First-principles data

compound; symmetry; case; theory; remark; result
beta-NaFeO2-type magnesium silicon nitride; -; biaxially strained by +3% in the (010) plane; GGA-PBEsol; -; "harmonic average of the effective mass of holes over crystal directions 1.488 m0; mean in-plane stress σ∥ (positive = tensile) 8.617 GPa"
VLi2SbO6; P4/m; -; GGA-PBE; -; "volumetric mass density 4.424 g/cc; avg. NN distance rNN 1.982 Å; lattice parameter along the a axis 5.257 Å; lattice parameter c 3.838 Å; average V-site bond length (6 nearest neighbors) 1.895 Å"
Co3HfP2; P6/mmm; -; revPBE; -; "density of states within about 0.2 eV of the Fermi energy 0.834 states/eV per atom; electron spin polarization in an energy window around EF 33.98 %; maximum spin magnetic moment on a single atom 0.298 μB"
HfTi6C7; R-3m; -; r²SCAN; doubtful: it includes the strain energy of another functional's geometry; formation energy from the elements -1.03 eV per atom
Zr2SrBaO6; Pmm2; +3% axial strain along [001] at fixed cross-section; GGA-PBEsol; -; CBM effective mass 0.61 m0
W4S5Se3; P3m1; -3% biaxial strain in the (0001) plane; PBE+D3(BJ); -; CBM effective mass 0.44 m0
Al4W9Ti3; C2; biaxially strained by +1.6% in the (001) plane; MACE-MPA-0 (machine-learned potential); -; "E_strained − E_unstrained 11.63 meV atom⁻¹; mean in-plane stress σ∥ (positive = tensile) 7.202 GPa"
Sb2Se2Te; R-3m; under uniaxial strain of -1.5% in the [1-100] direction; PBE+D3(BJ); -; mean lateral strain ε_lat 0.498 %
CoRuBi2O6; P4/mmm; -; GGA-PBE; doubtful: it includes the strain energy of another functional's geometry; formation energy from the elements -0.83 eV per atom
Pb2CaLi; F-43m; with the lattice vectors of LiCaIn2; PW91; -; "density of states within about 0.2 eV of the Fermi energy 0.403 states/eV per atom; Fermi velocity averaged over the Fermi surface 6.085 10⁵ m/s"
ordered VSe0.5Te0.5; C2/m; -; LAK; -; "density of states within about 0.2 eV of the Fermi energy 0.304 states/eV per atom; electron spin polarization in an energy window around EF 25.49 %; maximum spin magnetic moment on a single atom 2.406 μB"
Mg2Cd2SeTe3; Amm2; +1% uniaxial strain along [001]; PET-MAD-S 1.6 (machine-learned potential); -; volume per atom 32.7 Å³/atom